With PET-OMAD-S (machine-learned potential), we obtain for Ti4Mo4C5 (space group Cm) a lowest zone-center optical phonon frequency (negative if imaginary) of 170.9 cm^-1.